DFT results

compound  symmetry  case  method  result  expt.
orthorhombic Bi2Se3  Pnma  spin polarisation off  r²SCAN+rVV10  density 7.65 g/cm³; cohesive energy 3.07 eV/atom  Bi2Se3 (R-3m): density = 7500 kg/m³, or 7.5 g/cm³, cohesive energy = 2.62 eV per atom (heats of formation)
Nb2HgZn2Al2Si2  Cmcm  -  r2SCAN  density 7.14 g/cm³; cohesive energy 3.93 eV/atom; states at Fermi level 0.213 per eV per atom  -
LaMnRhO4  P-1  -  r²SCAN+U  density 7.16 g/cm³; states at Fermi level 0.151 per eV per atom  -
Cu8MnTa10F60  I4/m  -  r²SCAN+U  density 3.02 g/cm³; energy above competing phases 63 meV/atom  -